Computed values

BaYSe2F (P4/mmm) by PET-MAD-S 1.6 (machine-learned potential) -> lowest optical-branch frequency at the BZ center (negative for an imaginary mode) 45.79 cm-1
YNaSeTe (I2_12_12_1), under biaxial strain of +1.6% in the (001) plane, other dimensions fixed by r²SCAN -> lowest optical-branch frequency at the BZ center (negative for an imaginary mode) 57.70 cm-1, relative permittivity εr (electronic contribution, averaged over directions) 4.917, orientationally averaged refractive index in the long-wavelength limit 2.217
Ag2PdSc3 (P4/mmm) by PET-OMat-S (machine-learned potential) -> lowest optical-branch frequency at the BZ center (negative for an imaginary mode) 71.06 cm-1
Zr3S2Se4 (R3), external pressure of 1.5 GPa by rVV10 -> lowest optical-branch frequency at the BZ center (negative for an imaginary mode) 63.55 cm-1
SnCdPb3S5 (R3m) by PET-OMat-S (machine-learned potential) -> lowest optical-branch frequency at the BZ center (negative for an imaginary mode) 31.19 cm-1
Fe2Ni2In (R-3m) by PBEsol -> lowest optical-branch frequency at the BZ center (negative for an imaginary mode) 147.9 cm-1
TaVCSe2 (P3m1), on the lattice of TaNbCSe2 by HSE06+D3(BJ) -> lowest optical-branch frequency at the BZ center (negative for an imaginary mode) 108.0 cm-1
Mn (R-3m), -2% biaxial strain in the (0001) plane by HSE06 -> lowest optical-branch frequency at the BZ center (negative for an imaginary mode) 74.19 cm-1